Calculated properties

lithium oxide (Li2O) (Fm-3m, no. 225), Li-site Ir, 1/32 substitution | r²SCAN (remark: doubtful) | maximum spin magnetic moment on a single atom: 1.179 μB
zinc metagermanate (ZnGeO3) (Pnma, no. 62), Ge-site Co, 1/8 substitution | r2SCAN+rVV10 (remark: doubtful: the run may have ended in a false, metastable or unconverged electronic or spin state) | ΔE_sub: 3.30 eV
Ca2Au4AgAl3 (P-4m2, no. 115), neutral O interstitial, 30-atom simulation cell | BEEF-vdW | near-Fermi-level density of states (DOS, window half-width ≈ 0.4 eV): 0.403 states/eV per atom
In7GaTe2Se6 (P3m1, no. 156), neutral In-site vacancy (site 6 of 7), 48-atom simulation cell | r2SCAN+D3(BJ) (remark: doubtful) | total spin moment per cell: 0.333 μB | maximum spin magnetic moment on a single atom: 0.024 μB
Zr3Au (P4/mmm, no. 123) | HSE | computed VBM–CBM gap: 0.00 eV [measured: Zr3Au (Pm-3n): band gap = 0 eV (a metal, no gap)]
CrPd5Te (P4/mmm, no. 123), Te-site I, 1/4 substitution | MACE-MPA-0 (machine-learned potential) (remark: not the ground state) | ΔE_sub: 1.01 eV
silver sulfite (Ag2SO3) (P2_1/c, no. 14), (001)-oriented surface, 4.7 Å thick film | r2SCAN+D4 | electron affinity χ: 3.36 eV
KCN (Cc), (010) surface, 8.7 Å film | r²SCAN (remark: doubtful: it includes the strain energy of another functional's geometry) | surface energy σ: 0.22 J/m²
Ti5RhSb2 (I4/mcm, no. 140), (101)-oriented surface, 11.5 Å thick film | vdW-DF3-opt2 | near-Fermi-level density of states (DOS, window half-width ≈ 0.2 eV): 1.297 states/eV per atom
Hf2S3Te, neutral S vacancy (site 1 of 3) in a sheet, 36-atom cell, from the pure elements | HSE (remark: doubtful: it includes the strain energy of another functional's geometry) | formation enthalpy: 4.24 eV
RuCo7Si8 (R3), neutral Si vacancy (site 4 of 4), 32-atom cell, from the pure elements | GGA-PBEsol | formation enthalpy: 3.14 eV
V2MoGe2 (P4/mbm, no. 127) | r²SCAN | near-Fermi-level density of states (DOS, window half-width ≈ 0.4 eV): 0.832 states/eV per atom | Voigt–Reuss–Hill shear modulus: 95.02 GPa | Young's modulus E in the Hill approximation: 244.7 GPa | elastic stiffness constant C11: 319.9 GPa | elastic stiffness constant C12: 182.3 GPa | elastic stiffness constant C13: 123.4 GPa
C (Fd-3m) | HISS | computed VBM–CBM gap: 6.02 eV [measured: band gap = 5.45 eV (diamond)]
La4CuZn (P4/mmm, no. 123), (110)-oriented surface, 10.5 Å thick film | HSE | near-Fermi-level density of states (DOS, window half-width ≈ 0.2 eV): 0.871 states/eV per atom
LiCNS (Pnma, no. 62), (010)-oriented surface, 5.4 Å thick film | HSE (remark: doubtful: the cells may differ in a second way, such as a distortion that only some of them made, so their differences needn't come from the stated change) | electron affinity χ: 2.20 eV
Ti2Pt2GeSi (R3m, no. 160), neutral Ge-site vacancy (site 2 of 2), 48-atom supercell, referenced to the pure elements | r²SCAN | formation enthalpy: 4.08 eV
calcium chloride (CaCl2), film with its surfaces parallel to the (101) planes, about 14 Å thick, with iodine in place of the outermost chlorine | TM | computed lowest direct bandgap: 3.989 eV
Tl2Se5, film with its surfaces parallel to the (010) planes, about 12 Å thick, with sulfur in place of the outermost selenium | HSE | computed lowest direct bandgap: 1.063 eV
Ta2VO6 (P-31m) | PET-OMat-S (machine-learned potential) (remark: without LO-TO splitting) | highest-frequency Γ mode without LO–TO splitting: 699 cm-1
RuFeTe4 (P2/m, no. 10), neutral Te-site vacancy (4-fold site), 24-atom supercell, referenced to the pure elements | r2SCAN+rVV10 | formation enthalpy: 3.55 eV
VMo (P4/nmm), (100) surface, 12.2 Å film | GGA-PBEsol | computed VBM–CBM gap: 0.00 eV
Hf4NiSn (P4/mcc, no. 124), Sn-site Ge, 1/4 substitution | r²SCAN | near-Fermi-level density of states (DOS, window half-width ≈ 0.4 eV): 0.945 states/eV per atom
GaSnTe (R-3m, no. 166), 2D sheet, 1L | HSE12 (remark: doubtful) | computed VBM–CBM gap: 0.22 eV
MoTlOCl4 (C2) | MS-PBEl (remark: doubtful: it includes the strain energy of another functional's geometry) | heat of formation: -1.09 eV per atom
ordered CdS0.4Se0.6 (C2, no. 5), (100)-oriented surface, 14.2 Å thick film | r²SCAN | ionization energy: 5.97 eV
Ca2CuGa3Al4 (C222), Ge substituting for Ga (5-fold site), 1 in 9 | r2SCAN+SOC (remark: doubtful: it includes the strain energy of another functional's geometry) | ΔE_sub: 0.13 eV
MgRu2Ge2 (I4/mmm, no. 139), (100)-oriented surface, 8.4 Å thick film | WC | near-Fermi-level density of states (DOS, window half-width ≈ 0.2 eV): 0.564 states/eV per atom
Ti5Ru3, film with its surfaces parallel to the (110) planes, about 9 Å thick, with manganese in place of the outermost ruthenium | HISS | electron work function: 4.55 eV
NiAu4Zn3 (P4/mmm, no. 123), neutral Au-site vacancy (next to 6 Au, 4 Ni and 4 Zn), 32-atom simulation cell | r2SCAN+SOC | near-Fermi-level density of states (DOS, window half-width ≈ 0.4 eV): 0.440 states/eV per atom
Sc3Si5 (P1, no. 1), neutral Sc-site vacancy (8-fold site), 32-atom simulation cell | HSE | near-Fermi-level density of states (DOS, window half-width ≈ 0.4 eV): 0.285 states/eV per atom
AgCu2Zn3 (P4/mmm, no. 123), (110)-oriented surface, 4.0 Å thick film | N12 | electron work function: 3.92 eV
Nb2CrFe3 (P63/mmc) | MACE-MPA-0 (machine-learned potential) | mean atomic volume: 13.4 A^3/atom